Computed values

La2PdZn3Al4 (space group P-4m2, tetragonal) by r²SCAN → mean Bader basin volume (La) 22.9 Å³, mean Bader basin volume (Pd) 26.9 Å³, mean Bader basin volume (Zn) 23.2 Å³, mean Bader basin volume (Al) 14.1 Å³
Ba4Pd2Bi5 (space group P2/m) by r2SCAN+rVV10 → mean Bader basin volume (Ba) 29.3 Å³, mean Bader basin volume (Pd) 28.9 Å³, mean Bader basin volume (Bi) 40.8 Å³
Sc12Ni5Al (space group Immm, orthorhombic) by r²SCAN → mean Bader basin volume (Sc) 15.0 Å³, mean Bader basin volume (Ni) 26.1 Å³, mean Bader basin volume (Al) 38.8 Å³
Hf6TiSb2 (space group P-62m, hexagonal) by r²SCAN → mean Bader basin volume (Hf) 19.0 Å³, mean Bader basin volume (Ti) 18.6 Å³, mean Bader basin volume (Sb) 30.6 Å³
Ba3Ge2P4 (space group C2/c, monoclinic) by r2SCAN+rVV10 → mean Bader basin volume (Ba) 28.6 Å³, mean Bader basin volume (Ge) 18.4 Å³, mean Bader basin volume (P) 34.7 Å³
Pt5GaSn (space group P4/mmm) by r²SCAN → mean Bader basin volume (Pt) 18.3 Å³, mean Bader basin volume (Ga) 10.1 Å³, mean Bader basin volume (Sn) 16.0 Å³
Na6BeS4 (space group P63mc, hexagonal) by r²SCAN → mean Bader basin volume (Na) 9.8 Å³, mean Bader basin volume (Be) 2.2 Å³, mean Bader basin volume (S) 39.6 Å³
TaWMo2 (space group P4/mmm, tetragonal) by r²SCAN → mean Bader basin volume (Ta) 15.1 Å³, mean Bader basin volume (W) 16.9 Å³, mean Bader basin volume (Mo) 16.4 Å³
Sr5IrAg (space group C2/c, monoclinic) by r²SCAN → mean Bader basin volume (Sr) 34.8 Å³, mean Bader basin volume (Ir) 67.6 Å³, mean Bader basin volume (Ag) 67.8 Å³
Ba5Ga4Se10 (space group Fmm2, orthorhombic) by r2SCAN+rVV10 → mean Bader basin volume (Ba) 27.0 Å³, mean Bader basin volume (Ga) 15.1 Å³, mean Bader basin volume (Se) 34.2 Å³
Ca2Ni3AlSi4 (space group P-4m2, tetragonal) by r²SCAN → mean Bader basin volume (Ca) 12.4 Å³, mean Bader basin volume (Ni) 15.9 Å³, mean Bader basin volume (Al) 7.2 Å³, mean Bader basin volume (Si) 19.0 Å³
CoNiZn6 (space group I4/mmm) by r²SCAN → mean Bader basin volume (Co) 12.4 Å³, mean Bader basin volume (Ni) 12.7 Å³, mean Bader basin volume (Zn) 13.0 Å³